Calculated properties

According to r2SCAN on HSE06 geometries, Li on Al's site next to O on N's site in wurtzite AlN in P63mc (charge +1, spin 1, about Cs symmetry, nucleus: N with 3 Al at 1.86 Å and 1 Li at 1.98 Å, 3.28 Å from the atom with the most spin) (remark: in a test radical the isotropic part was over 25% off the all-electron value) has an isotropic hyperfine parameter A_iso of ¹⁴N of 7.47 MHz and a nitrogen-14 anisotropic hyperfine parameter (A∥ − a)/2 of 3.89 MHz.
At the r²SCAN level, fluorine incorporated on the oxygen sublattice (F_O) in zircon (ZrSiO4) (net spin 1 μB at charge 0 and 0 μB at charge -1, in a metastable form at charge 0) (remark: one charge is never the lowest (negative U); such values missed their lab check) shows a free-to-bound emission linewidth at 0 K (hole capture in charge state -1) of 0.73 eV.
At the r²SCAN level, one impact of a neutral 25 eV Ar atom on α-quartz SiO2(0001) with 9.7 geminal silanols per nm² plus 5.6 HF per nm² (incident along the normal, aimed at a point 0.1 Å from the highest Si atom, on a line that passes 0.63 Å from O 3.1 Å above the top and 0.63 Å from H 2.6 Å above the top, slab at 0 K, at the moment of the greatest force on the projectile) (remark: not checked against measurements; one trajectory, not a mean) shows a potential energy referenced to the undisturbed surface and a distant projectile of 7.01 eV.
At the r²SCAN level, the Rh(111)/Si-terminated 3C-SiC(111) coincidence interface containing Mg (substituting on the most open Rh site, one solute atom per 0.75 nm², matched at 4:3 surface cells, rotated by 30°, SiC strained by 0.7% and 0.7%) (remark: not checked against measurements; an idealized interface, with no sites tried inside the SiC) shows an impurity segregation energy with respect to the substitutional position in bulk Rh (negative = attractive) of 0.42 eV.
At the PBE0-D3(BJ)//ωB97X-D3(BJ) level, gas-phase Cu(dmap)2 + CH3 ⟶ Cu(CH3N(CH3)CHCH(CH3)O)(dmap) + CH4 (dmap: 1-dimethylamino-2-propoxide) (remark: the same calculation in ωB97M-V missed its lab check on transition metals' reaction enthalpies) shows a 298 K reaction enthalpy of -88.1 kJ/mol.
According to rev-vdW-DF2, CoH(PF3)4 adsorbed on Si-terminated CoSi2(111) precovered with 5.4 Cl per nm² (1.49 nm² cell) has a net QTAIM charge on the adsorbate of -0.10 e, a ΔWF on adsorption of -0.07 eV and a highest adsorbate normal-mode frequency (harmonic approximation) of 1924 1/cm.
At the r2SCAN+rVV10 + transition-state theory with a kT/h prefactor level, a near-interface oxygen vacancy in the a-Al2O3/ZnO(11-20) stack (5.5 Å into the ZnO from interface 1, total charge 0, reaction: the O vacancy + H2 → 2 H on its cations) (remark: one path at one site in one model; not checked against measurements) shows a common logarithm of the forward rate coefficient in s⁻¹, with zero-point correction, at 125 °C of 9.0, a common logarithm of the forward rate coefficient in s⁻¹, with zero-point correction, at 400 °C of 10.8, a log10 of the backward rate constant in s⁻¹, including ZPE correction, at 125 °C of -5.0 and a log10 of the backward rate constant in s⁻¹, including ZPE correction, at 400 °C of 2.6.
At the r2SCAN ΔSCF on HSE06 geometries level, a C atom (bonded to 4 Si at 1.87 to 2.01 Å; 2.9 Å from the defect's centre; 1.5 Å into the 4H-SiC from the interface at the Si face (0001) of 4H-SiC) at a C vacancy (charge 0; 3.8 Å into the 4H-SiC from the interface at the Si face (0001) of 4H-SiC) in a stack of SiO2/4H-SiC stack with (0001) and (000-1) interfaces (remark: atoms' shifts narrowly missed their lab check; one small model of the interface) shows a ΔEB(C 1s) relative to the same atom in the defect-free system of 0.13 eV.
At the PBEsol (partly with r2SCAN force constants) + T-matrix and Boltzmann transport level, titanium at an interstitial site (Ti_i) in zinc-blende BP in F-43m (charge +1, 3 unpaired electrons, no free-carrier scattering, 1e20 defects/cm³) (remark: the same calculation in r2SCAN missed its lab check on dopants that give free carriers; leaves out scattering by the defect's spin or reorientation) shows a mean phonon-defect scattering rate at 1.5 THz (force-constant perturbation only) of 0.039 ns⁻¹, a mean phonon-defect scattering rate at 2 THz (force-constant perturbation only) of 0.13 ns⁻¹, a mean phonon-defect scattering rate at 3 THz (force-constant perturbation only) of 0.69 ns⁻¹, a mean phonon-defect scattering rate at 4 THz (force-constant perturbation only) of 2.4 ns⁻¹, a mean phonon-defect scattering rate at 6 THz (force-constant perturbation only) of 26 ns⁻¹ and a mean phonon-defect scattering rate at 8 THz (force-constant perturbation only) of 130 ns⁻¹.
At the r²SCAN level, interstitial Ni in wurtzite GaN in P63mc (charge 0) shows a q_Bader(N) averaged over 2 atoms 1.9 Å from the defect center of -1.54 e, a Bader charge on a single Ga atom at 2.1 Å from the defect centre of 1.35 e, a Bader charge on a single N atom at 2.3 Å from the defect centre of -1.60 e, a q_Bader(Ga) averaged over 2 atoms 2.3 Å from the defect center of 1.57 e, a q_Bader(Ga) averaged over 2 atoms 2.5 Å from the defect center of 1.59 e and a Bader charge on a single Ga atom at 2.8 Å from the defect centre of 1.60 e.
According to HISS, a missing O atom near the interface of La-doped HfO2/SiO2 on an Si(001) substrate (0.3 Å into the amorphous SiO2 from interface 3, the second interface of SiO2 with HfO2, total charge 0, reaction: the O vacancy + H2 → 2 H on its cations) (remark: one path at one site in one model; not checked against measurements) has an initial-state energy on the reaction path, measured from the bare neutral site and isolated H2 of 0.08 eV, an apparent activation energy relative to the separated neutral site and gas-phase H2 of 0.28 eV and a relative energy of the final state (zero: separated neutral site and H2 gas molecule) of -1.30 eV.
According to r2SCAN+rVV10, the ligand transfer F* + Al(CH3)2(OCH3) → OCH3* + AlF(CH3)2, which hands OCH3 to a top Li atom (originally bonded to 5 F) on LiF surface with (100) orientation (1.18 nm² cell) (remark: this method missed its lab check on barriers; a lower path may exist) has an activation energy from the adsorbed state of 1.41 eV, an ETS relative to the separated reactants of -0.16 eV, a reverse reaction barrier with the products still adsorbed of 0.86 eV and an Ea,overall (largest rise from any state to a later one, incl. desorption) of 1.99 eV.
According to PBEsol ΔSCF on r2SCAN+rVV10 geometries, a C atom (bonded to 2 O and C, and to Ge of the surface) of intact adsorbed CF3COOH on pristine p(2×2)-reconstructed Ge(100) with buckled dimers (coverage 0.78 per nm²) has a C 1s core-level binding energy (CLBE, from the surface's pre-adsorption vacuum level, aligned to one measured peak) of 291.56 eV.
At the r²SCAN level, N diffusion in bulk Ir (remark: this method missed its lab check) shows a migration energy of the N interstitial of 2.26 eV.
At the r²SCAN level, the 13 O atoms (those within 4 Å of the defect) at an O vacancy holding one H (charge +1; as H on metal; the missing O was bonded to 2 In and 2 Zn; nearest metals Zn at 2.0 Å, In at 2.2 Å, Zn at 2.3 Å, In at 2.4 Å and In at 2.8 Å) in amorphous indium-zinc oxide (1:5 In:Zn) (remark: not checked against measurements; a learned potential made the glass; without the cell's charged background, about 0.2 eV higher per unit of positive charge) shows an average initial-state O 1s core-level binding energy shift relative to the same atoms in the defect-free structure of 0.20 eV.
At the r2SCAN+rVV10 level, the etch step (*Si)2(*SiI)SiI + F2(g) → (*Si)2SiIF + *SiIF (F2 breaking the Si-Si dimer bond) on Si(100)-(2×1), with one I on each dimer atom (1.18 nm² cell) (remark: a ligand bridges two atoms, which the equation doesn't show; includes the strain of a crowded layer) shows a dipole moment change Δμz per cell (z pointing out of the surface, after minus before the step, any volatile product removed) of 0.01 e Å.
At the PBEsol on HSE06 geometries level, the nitrogen–zinc complex (N_O–Zn_In) in bixbyite In2O3 (charge +1, spin 1/2, on the In site with 6 O at a mean 2.19 Å, about C1 symmetry, nucleus: In with 5 O at 2.16 to 2.20 Å and 1 N at 2.27 Å, 2.27 Å from the atom with the most spin) (remark: the isotropic part lacks core polarization) shows an isotropic part of the ¹¹⁵In hyperfine interaction of -108 MHz and a b(¹¹⁵In) (A∥ = a + 2b) of 4.12 MHz.
According to LAK on r2SCAN geometries, an In atom (neighbours O at 2.12, 2.14, 2.16, 2.19, 2.27 and 2.34 Å; nearest metal Zn at 2.89 Å; 4.63 Å from the defect) at an O vacancy with one H 3.0 Å away (charge 0; as H on metal; the missing O was bonded to 1 In, 1 Ga and 1 Zn; the metals nearest to the vacant site are Zn at 1.7 Å, In at 2.1 Å, Ga at 2.5 Å, Zn at 3.2 Å and Zn at 3.5 Å) in amorphous InGaZnO4 generated with a cooling rate of 270 K/ps (remark: not checked against measurements; a learned potential made the glass; the isotropic part lacks core polarization; this form is never the stable one in HSE06) has a ¹¹⁵In isotropic hyperfine coupling constant of 42.2 MHz, a principal ¹¹⁵In hyperfine coupling constant of least magnitude of 41.6 MHz, a ¹¹⁵In A-tensor principal value (middle by absolute value) of 42.0 MHz and a largest-magnitude eigenvalue of the In-115 hyperfine matrix of 43.1 MHz.
According to PBE0-D3(BJ)/SMD//B3LYP-D4, aqueous Si-Ge scission with the HF/H3O⁺ pair as the etchant (SiH2(GeH3)-GeH3 cluster for SiGe) (3 further explicit waters, etchant at 1 mol/L, its parts already together, associative path) (remark: this method missed its lab check) has a G(reactant complex) − G(separated reactants) at 25 °C of 24.8 kJ/mol, a relative Gibbs energy of intermediate 1 (adduct, 25 °C, separated reactants = 0) of 112.4 kJ/mol, a second-intermediate free energy referenced to the free reactants (bond broken, entering group bonded to the centre, 25 °C) of 136.7 kJ/mol and a ΔG of the product complex vs. separated reactants (25 °C) of -17.5 kJ/mol.
According to r2SCAN ΔSCF on r2SCAN+rVV10 geometries, a surface Ta atom (bonded to H and 10 Ta, and to C and Al of the adsorbate; 0.1 Å above the adsorbate-free surface's top heavy atom) beside reacted AlMe2Cl (split into C2H5Al (on Ta), H (on Ta) and Cl (on Ta)) on clean Ta(110) (coverage 0.81 per nm²) (remark: its lab check passed, but had no case like this; other products may be lower) has a Ta 4f7/2 core-level binding energy relative to EF (calibrated against one experimental peak) of 22.20 eV, a Ta 4f7/2 core-level shift with respect to the substrate line of 0.63 eV, a Ta 4f7/2 CLS in the initial-state approximation, relative to the substrate peak of 0.64 eV and a screening component of the substrate-referenced tantalum 4f7/2 binding-energy shift of -0.01 eV.
According to rev-vdW-DF2, CO2 on CO-precovered (9.7 nm⁻²) Si-terminated tetragonal MoSi2(112) (1.24 nm² cell) (remark: the surface itself rearranges; the layer rearranges into a higher form than its reference, and a lower one may exist; an adsorbed state may be short-lived; the layer has a lower arrangement that the search missed; may include a further rebuilding of the surface) has a net QTAIM charge on the adsorbate of -1.37 e, a ΔWF on adsorption of -0.16 eV and a highest adsorbate normal-mode frequency (harmonic approximation) of 1747 1/cm.
According to RPBE//rev-vdW-DF2, the reaction SiBrI* → SiI* + Br* on Si-terminated ZrSi2(021) (axes c < a < b) has an activation energy (Ea) relative to the adsorbed reactant state of 0.31 eV.
At the r²SCAN level, an Ru atom inserted into amorphous WO3 (charge +4, mean over cells' lowest sites) (remark: a learned potential made the glass) shows a Bader charge of Ru of 1.98 e and a total magnetic moment of 2 μ_B.
At the r2SCAN+rVV10//rev-vdW-DF2 level, the reaction SiH3* → SiH2* + H* on Si-terminated IrSi(011) (axes b < a < c) precovered with 15.3 Si per nm² (1.57 nm² cell) (remark: the same calculation in rev-vdW-DF2 missed its lab check on clean surfaces' barriers; the surface itself rearranges; the layer is metastable) shows an Ea,rev (from separately adsorbed products) of 1.63 eV.